First-principles data

With r2SCAN meta-GGA, we obtain for ordered Au3In0.75Ga0.25 (space group P4/mmm, No. 123) an intraband plasma frequency of 7.40 eV, a root mean square (RMS) electron velocity on the Fermi surface of 11.1 ×10⁵ m/s, a λ × ρ0 of 10.3 ×10⁻¹⁶ Ω m², a lowest plasma frequency ωp of 7.26 eV, a maximum plasma frequency of 7.46 eV and a product of resistivity and electron mean free path along the most favourable axis of 10.1 ×10⁻¹⁶ Ω m².